Relaxed structures from a DFT study of the reaction ZnEt2 → ZnEt* + Et* (dissociative adsorption) on bare amorphous InGaZnO4

They can include metastable forms, forms that only their symmetry keeps from distorting, and reference structures, such as a clean host or a free molecule. Many lattices were held, and may come from another functional. Learned potentials proposed many of the starting structures, and made any amorphous part.

A slab (4 C, 12 Ga, 16 H, 12 In, 51 O and 13 Zn atoms), relaxed in r2SCAN+rVV10 with the first 49 atoms held:
108
Lattice="10.829 0 0 0.3179 10.7511 0 0 0 30" pbc="T T F"
H 6.159 1.301 6.038
H 9.985 6.903 6
O 6.706 1.677 6.732
H 1.831 8.44 6.737
O 10.09 6.826 6.95
O 8.868 9.608 7.05
H 6.772 5.285 7.134
O 2.513 8.651 7.381
H 3.297 10.146 7.561
Zn 3.717 7.121 7.902
Zn 6.086 3.032 8.03
O 6.423 4.947 7.963
O 2.601 5.678 8.016
In 7.698 0.346 8.124
Zn 0.766 6.134 8.088
Ga 9.493 8.29 8.071
O 3.888 10.652 8.162
O 5.386 7.717 8.442
O 4.489 2.702 9.114
O 0.259 7.92 9.051
O 1.716 3.176 9.243
Zn 1.709 9.127 9.236
Ga 4.83 9.322 9.173
O 7.258 2.042 9.269
In 2.622 1.39 9.402
H 9.552 5.044 9.396
O 10.501 5.272 9.447
O 6.345 10.305 9.376
O 8.415 7.617 9.45
In 3.377 4.463 9.578
In 6.727 6.307 9.645
O 9.246 10.389 9.787
O 0.994 0.127 9.881
O 3.435 8.629 10.243
In 5.629 1.426 10.6
O 8.09 4.944 10.619
O 4.987 5.459 10.582
Ga 10.218 0.599 10.681
O 9.913 2.411 10.734
Zn 8.079 2.971 10.749
In 10.23 7.105 10.838
In 7.68 9.351 10.783
In 0.573 3.853 10.89
O 3.678 0.929 11.12
O 2.184 5.177 11.183
Zn 4.381 7.154 11.381
O 6.287 7.765 11.385
O 6.467 2.804 11.964
Zn 2.419 8.977 11.968
O 6.541 0.061 12.009
O 0.604 8.434 11.953
O 10.445 5.52 12.211
O 8.823 8.276 12.183
Zn 5.701 4.558 12.284
Ga 8.701 5 12.417
O 9.938 0.283 12.52
O 1.474 2.463 12.482
Ga 2.922 1.267 12.794
O 3.258 7.339 12.934
Ga 7.137 7.528 13.135
Ga 10.202 9.236 13.11
In 2.378 5.436 13.216
O 7.159 5.657 13.184
O 9.011 3.391 13.301
O 2.881 10.263 13.29
O 4.255 4.588 13.592
In 6.422 1.157 13.699
In 10.591 1.948 13.674
O 4.343 1.685 13.927
O 5.842 8.463 14.252
Zn 3.938 8.495 14.397
O 8.401 7.828 14.564
Ga 4.681 3.31 14.845
O 1.265 4.74 14.842
O 10.753 9.573 14.822
O 6.507 2.922 14.939
Ga 8.219 3.471 14.992
Zn 1.854 10.352 14.977
O 1.27 1.453 15.094
O 7.639 10.705 15.214
O 9.362 2.094 15.549
Ga 7.132 8.975 15.518
O 2.574 8.722 15.716
O 8.856 5.004 15.835
Zn 0.806 8.16 15.918
Zn 9.067 0.161 16.14
In 1.962 3.049 16.14
Ga 10.756 5.108 16.069
Ga 8.616 6.881 16.15
O 3.877 3.398 16.447
O 10.479 6.854 16.563
O 7.434 7.949 17.015
O 0.354 3.751 17.249
H 6.494 1.842 17.329
H 0.63 10.181 17.329
Zn 9.559 2.753 17.537
H 10.089 9.141 17.746
C 10.413 10.19 17.686
H 7.328 0.627 18.295
C 6.928 1.647 18.313
C 7.987 2.683 18.684
H 7.553 3.69 18.66
H 6.105 1.653 19.038
C 10.093 0.017 19.099
H 10.497 1.038 19.135
H 9.087 0.062 19.521
H 8.345 2.53 19.707
H 11.028 10.171 19.78

A slab (4 C, 12 Ga, 16 H, 12 In, 51 O and 13 Zn atoms), relaxed in r2SCAN+rVV10 with the first 49 atoms held:
108
Lattice="10.829 0 0 0.3179 10.7511 0 0 0 30" pbc="T T F"
H 6.159 1.301 6.038
H 9.985 6.903 6
O 6.706 1.677 6.732
H 1.831 8.44 6.737
O 10.09 6.826 6.95
O 8.868 9.608 7.05
H 6.772 5.285 7.134
O 2.513 8.651 7.381
H 3.297 10.146 7.561
Zn 3.717 7.121 7.902
Zn 6.086 3.032 8.03
O 6.423 4.947 7.963
O 2.601 5.678 8.016
In 7.698 0.346 8.124
Zn 0.766 6.134 8.088
Ga 9.493 8.29 8.071
O 3.888 10.652 8.162
O 5.386 7.717 8.442
O 4.489 2.702 9.114
O 0.259 7.92 9.051
O 1.716 3.176 9.243
Zn 1.709 9.127 9.236
Ga 4.83 9.322 9.173
O 7.258 2.042 9.269
In 2.622 1.39 9.402
H 9.552 5.044 9.396
O 10.501 5.272 9.447
O 6.345 10.305 9.376
O 8.415 7.617 9.45
In 3.377 4.463 9.578
In 6.727 6.307 9.645
O 9.246 10.389 9.787
O 0.994 0.127 9.881
O 3.435 8.629 10.243
In 5.629 1.426 10.6
O 8.09 4.944 10.619
O 4.987 5.459 10.582
Ga 10.218 0.599 10.681
O 9.913 2.411 10.734
Zn 8.079 2.971 10.749
In 10.23 7.105 10.838
In 7.68 9.351 10.783
In 0.573 3.853 10.89
O 3.678 0.929 11.12
O 2.184 5.177 11.183
Zn 4.381 7.154 11.381
O 6.287 7.765 11.385
O 6.467 2.804 11.964
Zn 2.419 8.977 11.968
O 6.562 0.063 12.015
O 0.615 8.395 12.014
O 10.436 5.513 12.205
O 8.833 8.279 12.173
Zn 5.701 4.561 12.297
O 1.505 2.465 12.39
Ga 8.692 4.992 12.438
O 9.975 0.266 12.532
Ga 2.928 1.267 12.814
O 3.252 7.327 12.928
Ga 7.136 7.536 13.125
Ga 10.205 9.225 13.114
In 2.388 5.413 13.223
O 7.151 5.678 13.177
O 8.992 3.387 13.311
O 2.901 10.242 13.3
In 10.642 2.025 13.583
O 4.27 4.576 13.617
In 6.42 1.189 13.679
O 4.36 1.686 13.924
O 5.815 8.426 14.248
Zn 3.915 8.52 14.35
O 8.405 7.894 14.553
O 1.413 1.509 14.929
O 6.538 2.908 14.944
Ga 4.701 3.297 14.876
O 1.281 4.739 14.852
O 10.722 9.592 14.889
Zn 1.892 10.405 15.017
Ga 8.272 3.404 15.077
O 7.528 10.677 15.247
O 9.428 1.967 15.398
Ga 7.062 8.928 15.535
Zn 9.09 0.101 15.627
O 8.905 5.041 15.682
O 2.562 8.752 15.706
Zn 0.868 8.083 15.913
Ga 10.754 5.061 16.1
Ga 8.637 6.87 16.099
In 1.963 3.041 16.19
O 3.894 3.35 16.473
O 10.493 6.85 16.548
O 7.432 7.89 17.001
H 0.555 0.303 17.126
O 0.333 3.701 17.239
H 6.624 1.469 17.399
H 7.54 3.859 17.439
H 9.28 9.858 17.405
Zn 9.702 2.241 17.639
C 10.664 0.505 17.942
C 7.942 3.071 18.091
H 10.611 9.07 18.227
C 10.08 10.032 18.162
C 6.854 2.014 18.319
H 5.912 2.462 18.662
H 0.468 0.61 18.833
H 8.159 3.607 19.027
H 7.159 1.274 19.067
H 9.495 10.136 19.08

A slab (4 C, 12 Ga, 16 H, 12 In, 51 O and 13 Zn atoms), relaxed in r2SCAN+rVV10 with the first 49 atoms held:
108
Lattice="10.829 0 0 0.3179 10.7511 0 0 0 30" pbc="T T F"
H 6.159 1.301 6.038
H 9.985 6.903 6
O 6.706 1.677 6.732
H 1.831 8.44 6.737
O 10.09 6.826 6.95
O 8.868 9.608 7.05
H 6.772 5.285 7.134
O 2.513 8.651 7.381
H 3.297 10.146 7.561
Zn 3.717 7.121 7.902
Zn 6.086 3.032 8.03
O 6.423 4.947 7.963
O 2.601 5.678 8.016
In 7.698 0.346 8.124
Zn 0.766 6.134 8.088
Ga 9.493 8.29 8.071
O 3.888 10.652 8.162
O 5.386 7.717 8.442
O 4.489 2.702 9.114
O 0.259 7.92 9.051
O 1.716 3.176 9.243
Zn 1.709 9.127 9.236
Ga 4.83 9.322 9.173
O 7.258 2.042 9.269
In 2.622 1.39 9.402
H 9.552 5.044 9.396
O 10.501 5.272 9.447
O 6.345 10.305 9.376
O 8.415 7.617 9.45
In 3.377 4.463 9.578
In 6.727 6.307 9.645
O 9.246 10.389 9.787
O 0.994 0.127 9.881
O 3.435 8.629 10.243
In 5.629 1.426 10.6
O 8.09 4.944 10.619
O 4.987 5.459 10.582
Ga 10.218 0.599 10.681
O 9.913 2.411 10.734
Zn 8.079 2.971 10.749
In 10.23 7.105 10.838
In 7.68 9.351 10.783
In 0.573 3.853 10.89
O 3.678 0.929 11.12
O 2.184 5.177 11.183
Zn 4.381 7.154 11.381
O 6.287 7.765 11.385
O 6.467 2.804 11.964
Zn 2.419 8.977 11.968
O 6.541 0.062 12.008
O 0.604 8.433 11.956
O 10.443 5.517 12.211
O 8.823 8.277 12.183
Zn 5.701 4.558 12.284
Ga 8.7 4.994 12.421
O 9.938 0.287 12.519
O 1.476 2.465 12.49
Ga 2.925 1.268 12.794
O 3.257 7.338 12.934
Ga 7.136 7.526 13.134
Ga 10.199 9.241 13.103
In 2.383 5.432 13.215
O 7.157 5.656 13.182
O 9.013 3.387 13.31
O 2.875 10.265 13.291
O 4.258 4.582 13.594
In 6.424 1.153 13.7
In 10.595 1.946 13.68
O 4.344 1.682 13.929
O 5.838 8.46 14.249
Zn 3.937 8.489 14.397
O 8.399 7.826 14.564
Ga 4.685 3.305 14.849
O 1.269 4.745 14.841
O 10.746 9.59 14.817
O 6.51 2.913 14.947
Ga 8.225 3.453 15.005
Zn 1.864 10.358 14.986
O 1.27 1.454 15.111
O 7.643 10.695 15.203
Ga 7.127 8.971 15.517
O 9.371 2.074 15.56
O 2.567 8.717 15.709
O 8.86 5.005 15.821
Zn 0.797 8.156 15.888
Zn 9.096 0.121 16.115
In 1.962 3.058 16.145
Ga 10.757 5.121 16.059
Ga 8.606 6.877 16.15
O 3.879 3.401 16.45
O 10.471 6.864 16.555
O 7.414 7.937 17.011
O 0.354 3.772 17.248
H 6.595 1.562 17.353
Zn 9.547 2.799 17.542
H 11.096 9.531 17.466
C 10.253 10.174 17.785
H 7.373 3.731 18.341
H 9.546 9.488 18.265
H 0.384 1.11 18.371
C 6.974 1.603 18.378
H 7.472 0.649 18.58
C 7.9 2.801 18.586
C 10.51 0.39 18.818
H 6.105 1.659 19.044
H 9.723 0.956 19.325
H 8.193 2.892 19.639
H 0.566 10.625 19.603

A slab (4 C, 12 Ga, 16 H, 12 In, 51 O and 13 Zn atoms), relaxed in r2SCAN+rVV10 with the first 49 atoms held:
108
Lattice="10.829 0 0 0.3179 10.7511 0 0 0 30" pbc="T T F"
H 6.159 1.301 6.038
H 9.985 6.903 6
O 6.706 1.677 6.732
H 1.831 8.44 6.737
O 10.09 6.826 6.95
O 8.868 9.608 7.05
H 6.772 5.285 7.134
O 2.513 8.651 7.381
H 3.297 10.146 7.561
Zn 3.717 7.121 7.902
Zn 6.086 3.032 8.03
O 6.423 4.947 7.963
O 2.601 5.678 8.016
In 7.698 0.346 8.124
Zn 0.766 6.134 8.088
Ga 9.493 8.29 8.071
O 3.888 10.652 8.162
O 5.386 7.717 8.442
O 4.489 2.702 9.114
O 0.259 7.92 9.051
O 1.716 3.176 9.243
Zn 1.709 9.127 9.236
Ga 4.83 9.322 9.173
O 7.258 2.042 9.269
In 2.622 1.39 9.402
H 9.552 5.044 9.396
O 10.501 5.272 9.447
O 6.345 10.305 9.376
O 8.415 7.617 9.45
In 3.377 4.463 9.578
In 6.727 6.307 9.645
O 9.246 10.389 9.787
O 0.994 0.127 9.881
O 3.435 8.629 10.243
In 5.629 1.426 10.6
O 8.09 4.944 10.619
O 4.987 5.459 10.582
Ga 10.218 0.599 10.681
O 9.913 2.411 10.734
Zn 8.079 2.971 10.749
In 10.23 7.105 10.838
In 7.68 9.351 10.783
In 0.573 3.853 10.89
O 3.678 0.929 11.12
O 2.184 5.177 11.183
Zn 4.381 7.154 11.381
O 6.287 7.765 11.385
O 6.467 2.804 11.964
Zn 2.419 8.977 11.968
O 6.54 0.06 12.011
O 0.604 8.434 11.952
O 10.445 5.52 12.212
O 8.823 8.277 12.185
Zn 5.703 4.556 12.283
Ga 8.701 5 12.418
O 9.94 0.284 12.519
O 1.474 2.464 12.484
Ga 2.921 1.267 12.793
O 3.257 7.339 12.934
Ga 7.133 7.529 13.136
Ga 10.202 9.238 13.105
In 2.383 5.434 13.215
O 7.158 5.658 13.184
O 9.01 3.388 13.294
O 2.874 10.264 13.291
O 4.258 4.585 13.593
In 6.411 1.142 13.709
In 10.594 1.949 13.675
O 4.336 1.681 13.933
O 5.834 8.462 14.251
Zn 3.93 8.493 14.4
O 8.393 7.83 14.569
Ga 4.681 3.306 14.847
O 1.276 4.746 14.844
O 10.743 9.583 14.819
O 6.505 2.91 14.937
Ga 8.218 3.456 14.985
Zn 1.853 10.358 14.981
O 1.272 1.457 15.103
O 7.615 10.701 15.239
O 9.366 2.081 15.541
Ga 7.12 8.964 15.527
O 2.562 8.722 15.716
O 8.868 5 15.806
Zn 0.792 8.165 15.915
Zn 9.076 0.143 16.118
In 1.961 3.054 16.149
Ga 10.762 5.123 16.057
Ga 8.599 6.865 16.147
O 3.877 3.406 16.451
O 10.465 6.863 16.563
O 7.404 7.918 17.014
O 0.346 3.767 17.248
H 6.584 4.077 17.312
H 0.517 9.941 17.388
Zn 9.522 2.821 17.526
C 10.316 10.173 17.726
H 9.836 9.211 17.947
H 7.334 1.849 18.25
C 6.936 3.981 18.342
C 7.854 2.771 18.536
H 7.423 4.922 18.615
H 10.665 1.172 18.874
C 10.122 0.224 19.018
H 6.034 3.893 18.958
H 9.145 0.473 19.437
H 8.122 2.665 19.592
H 11 10.432 19.789

A slab (4 C, 12 Ga, 16 H, 12 In, 51 O and 13 Zn atoms), relaxed in r2SCAN+rVV10 with the first 49 atoms held:
108
Lattice="10.829 0 0 0.3179 10.7511 0 0 0 30" pbc="T T F"
H 6.159 1.301 6.038
H 9.985 6.903 6
O 6.706 1.677 6.732
H 1.832 8.44 6.737
O 10.09 6.826 6.95
O 8.868 9.608 7.05
H 6.772 5.285 7.134
O 2.513 8.651 7.381
H 3.297 10.146 7.561
Zn 3.717 7.121 7.902
Zn 6.086 3.032 8.03
O 6.423 4.947 7.963
O 2.601 5.678 8.016
In 7.698 0.346 8.124
Zn 0.766 6.134 8.088
Ga 9.493 8.29 8.071
O 3.888 10.652 8.162
O 5.386 7.717 8.442
O 4.489 2.702 9.114
O 0.259 7.92 9.051
O 1.716 3.176 9.243
Zn 1.709 9.127 9.236
Ga 4.83 9.322 9.173
O 7.258 2.042 9.269
In 2.622 1.39 9.402
H 9.552 5.044 9.396
O 10.501 5.272 9.447
O 8.415 7.617 9.45
O 6.345 10.305 9.376
In 3.377 4.463 9.578
In 6.727 6.307 9.645
O 9.246 10.39 9.787
O 0.994 0.127 9.881
O 3.435 8.628 10.243
In 5.629 1.426 10.6
O 8.09 4.944 10.619
O 4.987 5.459 10.582
Ga 10.218 0.599 10.681
O 9.913 2.411 10.734
Zn 8.079 2.971 10.749
In 10.23 7.105 10.838
In 7.68 9.351 10.783
In 0.573 3.853 10.89
O 3.678 0.929 11.12
O 2.184 5.177 11.183
Zn 4.381 7.154 11.381
O 6.286 7.765 11.385
O 6.467 2.804 11.964
Zn 2.419 8.978 11.968
O 6.554 0.061 12.004
O 0.606 8.426 11.981
O 10.436 5.527 12.201
O 8.823 8.298 12.207
Zn 5.686 4.552 12.295
O 1.514 2.474 12.435
Ga 8.697 4.991 12.427
O 9.987 0.301 12.532
Ga 2.939 1.265 12.813
O 3.241 7.315 12.925
Ga 7.123 7.507 13.119
Ga 10.216 9.269 13.095
In 2.367 5.388 13.236
O 7.147 5.652 13.174
O 9.023 3.403 13.309
O 2.894 10.246 13.303
O 4.263 4.567 13.618
In 6.442 1.193 13.669
In 10.671 2.022 13.653
O 4.378 1.676 13.912
O 5.814 8.384 14.275
Zn 3.913 8.504 14.346
O 8.363 7.786 14.577
O 1.228 4.726 14.849
Ga 4.709 3.281 14.871
O 10.711 9.592 14.871
O 1.413 1.495 15.031
O 6.557 2.9 14.957
Zn 1.895 10.398 15.025
Ga 8.301 3.388 15.052
O 7.555 10.66 15.184
O 9.445 1.981 15.422
Ga 7.105 8.929 15.496
O 2.549 8.726 15.69
Zn 9.097 0.157 15.77
Zn 0.846 8.045 15.805
O 8.88 4.952 15.868
Ga 8.629 6.795 16.111
Ga 10.777 5.038 16.219
In 1.973 3.07 16.258
O 3.927 3.327 16.472
O 10.474 6.861 16.539
O 7.528 7.964 17.041
H 9.874 9.645 17.211
O 0.521 3.847 17.417
H 8.422 10.714 17.638
C 9.354 10.242 17.994
H 10.269 1.328 18.163
H 7.648 5.654 18.544
C 9.964 0.448 18.743
Zn 8.605 8.585 18.831
H 9.387 5.541 18.882
H 0.357 10.679 19.072
C 8.406 5.73 19.332
H 9.471 0.822 19.644
H 8.22 4.895 20.019
C 8.348 7.087 20.041
H 7.371 7.214 20.524
H 9.092 7.128 20.844

A slab (4 C, 12 Ga, 16 H, 12 In, 51 O and 13 Zn atoms), relaxed in r2SCAN+rVV10 with the first 49 atoms held:
108
Lattice="10.829 0 0 0.3179 10.7511 0 0 0 30" pbc="T T F"
H 6.159 1.301 6.038
H 9.985 6.903 6
O 6.706 1.677 6.732
H 1.831 8.44 6.737
O 10.09 6.826 6.95
O 8.868 9.608 7.05
H 6.772 5.285 7.134
O 2.513 8.651 7.381
H 3.297 10.146 7.561
Zn 3.717 7.121 7.902
Zn 6.086 3.032 8.03
O 6.423 4.947 7.963
O 2.601 5.678 8.016
In 7.698 0.346 8.124
Zn 0.766 6.134 8.088
Ga 9.493 8.29 8.071
O 3.888 10.652 8.162
O 5.386 7.717 8.442
O 4.489 2.702 9.114
O 0.259 7.92 9.051
O 1.716 3.176 9.243
Zn 1.709 9.127 9.236
Ga 4.83 9.322 9.173
O 7.258 2.042 9.269
In 2.622 1.39 9.402
H 9.552 5.044 9.396
O 10.501 5.272 9.447
O 6.345 10.305 9.376
O 8.415 7.617 9.45
In 3.377 4.463 9.578
In 6.727 6.307 9.645
O 9.246 10.389 9.787
O 0.994 0.127 9.881
O 3.435 8.629 10.243
In 5.629 1.426 10.6
O 8.09 4.944 10.619
O 4.987 5.459 10.582
Ga 10.218 0.599 10.681
O 9.913 2.411 10.734
Zn 8.079 2.971 10.749
In 10.23 7.105 10.838
In 7.68 9.351 10.783
In 0.573 3.853 10.89
O 3.678 0.929 11.12
O 2.184 5.177 11.183
Zn 4.381 7.154 11.381
O 6.287 7.765 11.385
O 6.467 2.804 11.964
Zn 2.419 8.977 11.968
O 6.559 0.067 12.004
O 0.603 8.431 11.983
O 10.435 5.524 12.2
O 8.822 8.295 12.206
Zn 5.672 4.547 12.294
Ga 8.699 4.979 12.43
O 9.981 0.301 12.528
O 1.505 2.466 12.452
Ga 2.948 1.269 12.816
O 3.239 7.316 12.923
Ga 7.129 7.479 13.092
Ga 10.213 9.274 13.107
In 2.362 5.393 13.237
O 7.14 5.632 13.163
O 9.031 3.413 13.345
O 2.896 10.249 13.305
O 4.253 4.558 13.62
In 6.49 1.225 13.658
In 10.655 1.997 13.676
O 4.401 1.672 13.905
O 5.805 8.37 14.225
Zn 3.908 8.52 14.339
O 8.349 7.756 14.56
Ga 4.716 3.275 14.873
O 1.232 4.747 14.863
O 10.71 9.59 14.877
O 6.567 2.92 14.967
Zn 1.899 10.401 15.03
O 1.404 1.496 15.055
Ga 8.315 3.408 15.095
O 7.629 10.665 15.139
O 9.424 1.966 15.441
Ga 7.091 8.951 15.4
O 2.565 8.733 15.697
Zn 0.855 8.068 15.81
O 8.87 4.992 15.926
Zn 9.122 0.139 15.95
Ga 8.679 6.875 16.136
Ga 10.78 5.054 16.231
In 1.978 3.083 16.254
H 4.913 0.041 16.442
O 3.934 3.319 16.475
O 10.505 6.877 16.569
O 7.621 8.141 17.021
H 5.011 9.222 17.27
O 0.528 3.857 17.421
C 5.079 10.309 17.417
H 10.933 10.116 17.472
H 4.081 10.623 17.755
Zn 7.928 10.017 17.884
C 9.998 10.439 17.961
H 10.19 1.814 18.085
C 6.175 10.695 18.415
H 5.902 1.033 18.517
C 9.919 0.985 18.745
H 9.854 9.584 18.654
H 9.021 1.295 19.288
H 5.935 10.294 19.406
H 10.72 0.866 19.483

A slab (4 C, 12 Ga, 16 H, 12 In, 51 O and 13 Zn atoms), relaxed in r2SCAN+rVV10 with the first 49 atoms held:
108
Lattice="10.829 0 0 0.3179 10.7511 0 0 0 30" pbc="T T F"
H 6.159 1.301 6.038
H 9.985 6.903 6
O 6.706 1.677 6.732
H 1.831 8.44 6.737
O 10.09 6.826 6.95
O 8.868 9.608 7.05
H 6.772 5.285 7.134
O 2.513 8.651 7.381
H 3.297 10.146 7.561
Zn 3.717 7.121 7.902
Zn 6.086 3.032 8.03
O 6.423 4.947 7.963
O 2.601 5.678 8.016
In 7.698 0.346 8.124
Zn 0.766 6.134 8.088
Ga 9.493 8.29 8.071
O 3.888 10.652 8.162
O 5.386 7.717 8.442
O 4.489 2.702 9.114
O 0.259 7.92 9.051
O 1.716 3.176 9.243
Zn 1.709 9.127 9.236
Ga 4.83 9.322 9.173
O 7.258 2.042 9.269
In 2.622 1.39 9.402
H 9.552 5.044 9.396
O 10.501 5.272 9.447
O 6.345 10.305 9.376
O 8.415 7.617 9.45
In 3.377 4.463 9.578
In 6.727 6.307 9.645
O 9.246 10.389 9.787
O 0.994 0.127 9.881
O 3.435 8.629 10.243
In 5.629 1.426 10.6
O 8.09 4.944 10.619
O 4.987 5.459 10.582
Ga 10.218 0.599 10.681
O 9.913 2.411 10.734
Zn 8.079 2.971 10.749
In 10.23 7.105 10.838
In 7.68 9.351 10.783
In 0.573 3.853 10.89
O 3.678 0.929 11.12
O 2.184 5.177 11.183
Zn 4.381 7.154 11.381
O 6.287 7.765 11.385
O 6.467 2.804 11.964
Zn 2.419 8.977 11.968
O 6.553 0.069 12.012
O 0.626 8.404 11.984
O 10.399 5.515 12.173
O 8.837 8.319 12.188
O 1.574 2.447 12.344
Zn 5.669 4.55 12.3
Ga 8.672 4.978 12.434
O 10.053 0.34 12.578
Ga 2.952 1.253 12.819
O 3.257 7.29 12.95
Ga 7.157 7.501 13.121
Ga 10.238 9.287 13.058
In 2.36 5.354 13.224
O 7.122 5.643 13.173
O 8.957 3.387 13.343
O 3.002 10.207 13.273
In 6.43 1.203 13.675
In 10.823 2.333 13.719
O 4.258 4.57 13.655
O 4.367 1.663 13.972
O 5.921 8.415 14.296
Zn 4.019 8.507 14.32
O 0.924 4.437 14.427
O 8.464 7.697 14.532
Ga 4.632 3.274 14.906
O 10.743 9.527 14.874
Zn 1.865 10.334 14.883
O 1.468 1.441 14.954
O 6.513 2.889 15.036
Ga 8.272 3.383 15.102
O 7.659 10.642 15.142
Zn 9.211 0.22 15.349
O 9.539 2.06 15.512
Ga 7.271 8.877 15.523
O 2.631 8.747 15.647
Zn 1.003 7.962 15.804
Ga 10.918 4.848 16.019
O 8.98 4.865 15.974
Ga 8.82 6.771 16.109
O 3.682 3.424 16.435
O 10.689 6.685 16.389
H 4.985 7.021 16.432
In 2.007 2.158 16.833
O 7.788 7.967 17.032
H 4.249 10.278 16.966
O 1.094 4.007 17.279
Zn 2.837 4.98 17.276
C 4.955 6.897 17.522
H 5.643 6.078 17.755
H 2.89 7.478 17.82
C 3.897 0.035 17.936
H 4.651 0.828 17.928
C 3.54 6.621 18.021
H 5.392 7.799 17.963
C 2.496 0.574 18.226
H 2.064 10.533 18.159
H 4.513 10.048 18.689
H 3.533 6.479 19.11
H 2.428 0.998 19.232

A slab (4 C, 12 Ga, 16 H, 12 In, 51 O and 13 Zn atoms), relaxed in r2SCAN+rVV10 with the first 49 atoms held:
108
Lattice="10.829 0 0 0.3179 10.7511 0 0 0 30" pbc="T T F"
H 6.159 1.301 6.038
H 9.985 6.903 6
O 6.706 1.677 6.732
H 1.831 8.44 6.737
O 10.09 6.826 6.95
O 8.868 9.608 7.05
H 6.772 5.285 7.134
O 2.513 8.651 7.381
H 3.297 10.146 7.561
Zn 3.717 7.121 7.902
Zn 6.086 3.032 8.03
O 6.423 4.947 7.963
O 2.601 5.678 8.016
In 7.698 0.346 8.124
Zn 0.766 6.134 8.088
Ga 9.493 8.29 8.071
O 3.888 10.652 8.162
O 5.386 7.717 8.442
O 4.489 2.702 9.114
O 0.259 7.92 9.051
O 1.716 3.176 9.243
Zn 1.709 9.127 9.236
Ga 4.83 9.322 9.173
O 7.258 2.042 9.269
In 2.622 1.39 9.402
H 9.552 5.044 9.396
O 10.501 5.272 9.447
O 6.345 10.305 9.376
O 8.415 7.617 9.45
In 3.377 4.463 9.578
In 6.727 6.307 9.645
O 9.246 10.389 9.787
O 0.994 0.127 9.881
O 3.435 8.629 10.243
In 5.629 1.426 10.6
O 8.09 4.944 10.619
O 4.987 5.459 10.582
Ga 10.218 0.599 10.681
O 9.913 2.411 10.734
Zn 8.079 2.971 10.749
In 10.23 7.105 10.838
In 7.68 9.351 10.783
In 0.573 3.853 10.89
O 3.678 0.929 11.12
O 2.184 5.177 11.183
Zn 4.381 7.154 11.381
O 6.287 7.765 11.385
O 6.467 2.804 11.964
Zn 2.419 8.977 11.968
O 6.552 0.065 12.015
O 0.621 8.414 11.975
O 10.402 5.517 12.174
O 8.83 8.318 12.198
Zn 5.678 4.553 12.288
O 1.575 2.457 12.353
Ga 8.677 4.978 12.435
O 10.05 0.344 12.577
Ga 2.95 1.256 12.817
O 3.244 7.288 12.939
Ga 7.151 7.502 13.126
Ga 10.235 9.292 13.053
In 2.355 5.351 13.224
O 7.127 5.643 13.175
O 8.97 3.389 13.345
O 2.987 10.214 13.276
O 4.262 4.574 13.637
In 6.424 1.181 13.685
In 10.827 2.331 13.73
O 4.367 1.663 13.968
O 5.886 8.394 14.292
Zn 3.985 8.502 14.318
O 0.922 4.453 14.443
O 8.445 7.701 14.556
Ga 4.655 3.281 14.88
O 10.726 9.534 14.871
Zn 1.852 10.35 14.891
O 1.474 1.458 14.969
O 6.525 2.875 15.025
Ga 8.284 3.369 15.101
O 7.617 10.61 15.175
Zn 9.167 0.2 15.35
O 9.527 2.031 15.508
Ga 7.214 8.841 15.543
O 2.59 8.741 15.63
Zn 0.95 7.979 15.808
O 8.992 4.839 15.989
Ga 10.938 4.871 16.046
Ga 8.768 6.736 16.12
O 3.732 3.454 16.421
O 10.643 6.699 16.414
H 4.393 10.614 16.44
In 2.052 2.203 16.837
O 7.641 7.856 17.033
H 3.901 7.372 17.13
Zn 2.961 5.037 17.222
O 1.172 4.063 17.284
C 4.077 0.075 17.516
H 4.823 0.857 17.687
H 2.283 10.438 17.883
C 2.691 0.495 18.012
C 3.571 6.728 17.951
H 4.735 9.913 18.023
H 1.641 7.71 18.303
H 4.474 6.479 18.522
C 2.571 7.47 18.833
H 2.703 0.761 19.071
H 2.984 8.419 19.2
H 2.276 6.881 19.706
